Computed values

With DD-PBE0 on HSE06 geometries, we obtain for an Al–Ag defect pair (Al_Zn–Ag_Zn) in wurtzite zinc(II) oxide (P63mc) (charge +1, spin 1/2, about C1 symmetry, nucleus: Zn with 4 O at 1.96 to 1.99 Å, 3.36 Å from the atom with the most spin) (remark: the isotropic part lacks core polarization) an isotropic ⁶⁷Zn hyperfine coupling a of -6.34 MHz and an axial ⁶⁷Zn hyperfine coupling b (A∥ = a + 2b) of 0.80 MHz.
Calculations on a vacancy–Zn defect pair (v_O–Zn_Ga) in β-gallia (C2/m) (charge 0, spin 1/2, on the O site with 3 Ga at a mean 1.91 Å and the Ga site with 6 O at a mean 2.00 Å, about C1 symmetry, nucleus: Zn with 5 O at 1.96 to 2.16 Å, part of the defect, 3.38 Å from the atom with the most spin) with hybrid DFT (HSE06) (remark: this charge is never the stable one; the isotropic part lacks core polarization) yield an isotropic ⁶⁷Zn hyperfine coupling a of 10.6 MHz and an axial ⁶⁷Zn hyperfine coupling b (A∥ = a + 2b) of 2.04 MHz.
With DD-PBE0 on HSE06 geometries, we obtain for Rh substituting for Ga in IGZO (InGaZnO4) (P2/m) (Ga and Zn ordered in rows, charge -1, spin 1/2, about Cs symmetry, nucleus: Zn with 4 O at 1.95 to 1.99 Å, 3.14 Å from the atom with the most spin, mean of 2 alike) (remark: the isotropic part lacks core polarization) an isotropic ⁶⁷Zn hyperfine coupling a of -5.04 MHz and an axial ⁶⁷Zn hyperfine coupling b (A∥ = a + 2b) of -0.68 MHz.